{"compound": "Ba₂UCuO₆(100) surface", "space_group": "I4/m", "system": "11.4 Å film", "method": "HISS", "remark": "doubtful", "calculated band gap [eV]": 0.0}
{"compound": "BaAg2BiAs", "space_group": "P4/nmm", "system": "(100) surface, 9.4 Å film", "method": "HSE06", "density of states within about 0.2 eV of the Fermi level [states/eV per atom]": 0.259}
{"compound": "Ti₃Pd₄", "space_group": "R3̄", "system": "neutral Pd-site vacancy (14-fold site), 28-atom cell, Ti-rich", "method": "r²SCAN", "defect formation energy [eV]": 0.6}
{"compound": "Hf₂TaS₅Te", "space_group": "P3m1", "system": "neutral Hf interstitial, 36-atom cell, from the pure elements", "method": "HSE06+D3(BJ)", "remark": "doubtful: it includes the strain energy of another functional's geometry", "defect formation energy [eV]": -2.4}
{"compound": "ordered SnSe₀.₂₅Te₀.₇₅", "space_group": "Cmmm", "system": "neutral Se-site vacancy, 32-atom cell, from the pure elements", "method": "r²SCAN", "defect formation energy [eV]": 2.5}
{"compound": "BaCd", "system": "(110) film, about 9 Å thick, with Y for the outermost Ba", "method": "LDA", "density of states within about 0.2 eV of the Fermi level [states/eV per atom]": 1.205}
{"compound": "RbBS₂", "system": "thin (112̄0)-oriented layer, about 8 Å thick", "method": "sX-LDA", "calculated smallest direct gap [eV]": 3.380}
{"compound": "Cu3Au-type Pt₃In", "system": "Y atom occupying an In lattice site, 25% Y", "method": "HSEsol", "density of states within about 0.4 eV of the Fermi level [states/eV per atom]": 0.535}
{"compound": "HfRu₃C", "space_group": "Pm3̄m", "system": "neutral C-site vacancy, 40-atom cell", "method": "HSE06", "density of states within about 0.4 eV of the Fermi level [states/eV per atom]": 0.253}
{"compound": "Hf₂Ge₃SiN₈", "space_group": "Cm", "system": "In atom occupying a Ge lattice site (3-fold site), 1 in 6", "method": "r2SCAN+D3(BJ)", "substitution energy [eV]": 1.4}
{"compound": "Mg₄CdZn₃O₈", "space_group": "P1", "method": "HSE06", "calculated widest gap near the Fermi level [eV]": 2.953, "calculated gap between filled and empty levels [eV]": 2.953}
{"compound": "Ti₂TeSe₆", "system": "Sb atom occupying a Te lattice site in a sheet, 1 in 5", "method": "PBEsol", "work function [eV]": 5.4}
{"compound": "CsLiTeCl₆", "space_group": "P312", "method": "SevenNet-0 (machine-learned potential)", "bulk modulus [GPa]": 15}
{"compound": "orthorhombic lanthanum tantalate", "system": "Cu atom occupying a Ta lattice site, 1 in 4", "method": "optB86b-vdW", "remark": "doubtful: it includes the strain energy of another functional's geometry", "substitution energy [eV]": 11.6}
{"compound": "Ga₃BN₃P", "space_group": "P3m1", "system": "neutral B-on-P antisite, 32-atom cell", "method": "r²SCAN", "remark": "doubtful: the moment doesn't fit the electron count, so bands are partly filled on this k-mesh", "net spin moment of the cell [μB]": 0.625, "largest spin moment on one atom [μB]": 0.135}
{"compound": "La₅YIn₆(001) surface", "space_group": "Immm", "system": "8.2 Å film", "method": "r2SCAN+D3(BJ)+SOC", "remark": "doubtful: it includes the strain energy of another functional's geometry", "surface energy [J/m2]": 1.0}
{"compound": "Fe₇PdB₄", "space_group": "Amm2", "system": "far pair", "method": "r²SCAN", "density of states within about 0.4 eV of the Fermi level [states/eV per atom]": 0.451, "spin polarisation near the Fermi level [%]": -41.47, "net spin moment of the cell [μB]": 33.06, "largest spin moment on one atom [μB]": 2.663, "interaction energy of the pair (negative for attraction) [eV]": -0.016}
{"compound": "Ti₈Ta(110) surface", "space_group": "I4/mmm", "system": "6.1 Å film", "method": "r²SCAN", "work function [eV]": 4.0}
{"compound": "Ti2RuZn", "space_group": "P4/mmm", "system": "Al substituting for Zn, 1 in 8", "method": "LDA", "remark": "doubtful: it includes the strain energy of another functional's geometry", "substitution energy [eV]": -0.3}
{"compound": "Pb3CdS2Se2", "space_group": "R-3m", "system": "(11-20) surface, 6.2 Å film", "method": "SCAN+rVV10", "electron affinity [eV]": 4.5}
{"compound": "ordered Sc₀.₄Al₀.₆N", "space_group": "Imm2", "system": "neutral Al-site vacancy (site 1 of 2), 50-atom cell", "method": "HSE06", "calculated gap between filled and empty levels [eV]": 1.331, "net spin moment of the cell [μB]": 3, "largest spin moment on one atom [μB]": 0.600}
{"compound": "Cd3Mg3Se5Te", "space_group": "Cm", "method": "HSE06", "mean distance from Mg to its 4 nearest neighbours [Å]": 2.628}
{"compound": "thallium nitrite(101̄0) surface", "space_group": "P3₁21", "system": "11.1 Å film", "method": "HSE12s", "remark": "doubtful: it includes the strain energy of another functional's geometry", "surface energy [J/m2]": 0.1}
{"compound": "BaInBi₄", "space_group": "F4̄3m", "method": "PBEsol", "energy of formation [eV/atom]": -0.3}
{"compound": "YZnFeO₆", "space_group": "P312", "method": "r²SCAN", "density [g/cm³]": 4.893, "mean distance to the nearest neighbour [Å]": 1.899, "lattice constant a [Å]": 5.006, "lattice constant c [Å]": 4.788, "mean distance from Zn to its 6 nearest neighbours [Å]": 1.979, "mean distance from Fe to its 6 nearest neighbours [Å]": 1.833}
{"compound": "Ge₄Si₅C₃", "space_group": "P3m1", "system": "neutral Si-site vacancy (site 2 of 5), 48-atom cell", "method": "HSEsol", "density of states within about 0.4 eV of the Fermi level [states/eV per atom]": 0.129}
{"compound": "SrMgAg₂Zn₂(101̄0) surface", "space_group": "P3̄m1", "system": "11.7 Å film", "method": "r²SCAN", "remark": "doubtful", "density of states within about 0.2 eV of the Fermi level [states/eV per atom]": 0.417}
{"compound": "Zr₂PtGe", "system": "thin (010)-oriented layer, about 8 Å thick (on the ordered crystal's own axes), with Au for the outermost Pt", "method": "LDA", "work function [eV]": 3.7}
{"compound": "Ti4CuGa5", "space_group": "P4/m", "system": "(110) surface, 8.8 Å film", "method": "LDA", "density of states within about 0.2 eV of the Fermi level [states/eV per atom]": 0.990}
{"compound": "CoNiB2", "space_group": "Pmc21", "method": "r2SCAN+rVV10", "energy of formation [eV/atom]": -0.3}
{"compound": "molybdenum dinitride(112̄0) surface", "space_group": "P6̄m2", "system": "14.4 Å film", "method": "r2SCAN+SOC", "surface energy [J/m2]": 3.3}
{"compound": "Tl2CSe2S", "space_group": "Cc", "method": "r²SCAN", "density [g/cm³]": 6.191, "mean distance to the nearest neighbour [Å]": 2.244, "lattice constant c [Å]": 9.610, "β of the conventional cell [°]": 117.6, "mean distance from S to its nearest neighbour [Å]": 1.686, "mean distance from Se to its nearest neighbour [Å]": 1.879}